[r2SCAN on HSE06 geometries] HfZrO4 in Pc, N on O's site next to Ti on Hf's site, polar orthorhombic phase, Hf and Zr in alternate (001) planes, charge 0, spin 1/2, on the O site with 2 Hf and 1 Zr at a mean 2.11 Å, about C1 symmetry, nucleus: Hf with 6 O at 2.03 to 2.27 Å and 1 N at 2.26 Å, 2.26 Å from the atom with the most spin (remark: this charge is never the stable one): spin density integrated over the atom's Voronoi cell = -0.007 electrons
[DFT-HSE06] monoclinic HfO₂, In-Lu pair (In_Hf–Lu_Hf), charge -1, spin 1/2, about C1 symmetry, nucleus: Hf with 7 O at 2.05 to 2.21 Å, 2.1 Å from the atom with the most spin (remark: this charge is never the stable one): spin density integrated over the atom's Voronoi cell = -0.015 electrons, s-orbital spin population in the atom's PAW sphere = -0.001 electrons, integrated p spin density inside the atomic PAW sphere = -0.001 electrons, d contribution to the site's PAW-sphere spin magnetisation = -0.016 electrons
[DD-PBE0 on HSE06 geometries] diamond cubic Si in Fd-3m, In on Si's site next to interstitial Ni, charge 0, spin 1/2, about Cs symmetry, nucleus: Ni with 5 Si at 2.27 to 2.37 Å and 1 In at 2.53 Å, part of the defect and with the most spin: spin density integrated over the atom's Voronoi cell = 0.239 electrons
[PBEsol on HSE06 geometries] 4H-SiC, pair made of a Sc-on-Si substitution and a vanadium-on-Si substitution, 4H polytype, charge -1, spin 1/2, on the quasi-cubic site of Si and the quasi-cubic site of Si, about C1 symmetry, nucleus: Si with 4 C at 1.83 to 1.91 Å, 3.09 Å from the atom with the most spin: spin density integrated over the atom's Voronoi cell = 0.009 electrons